Task: estimate the PBEsol on HSE06 geometries result for a nearest-neighbor Sc_{Ga}–Mn_{Ga} pair in α-gallium(III) nitride (charge 0, spin 2, about Cs symmetry, nucleus: Ga with 4 N at 1.92 to 1.95 Å, 3.22 Å from the atom with the most spin, mean of 2 alike).
Answer: CQ(⁶⁹Ga) 2.67 MHz and spin density integrated over the atom's Voronoi cell 0.016 electrons

Task: estimate the DD-PBE0 on HSE06 geometries result for Cl on O's site next to Mg on Ga's site in β-Ga2O3 [C2/m] (charge +1, spin 1/2, on the O site with 3 Ga at a mean 1.91 Å and the Ga site with 6 O at a mean 2.00 Å, about C1 symmetry, nucleus: Ga with 6 O at 1.93 to 2.09 Å, 2.09 Å from the atom with the most spin).
Answer: CQ(⁶⁹Ga) 17.8 MHz and spin density integrated over the atom's Voronoi cell -0.006 electrons